Calculated properties

With HSE06 hybrid DFT, we obtain for Ir2Rh7 (P-31m, #162) a computed band gap of 0.0 eV.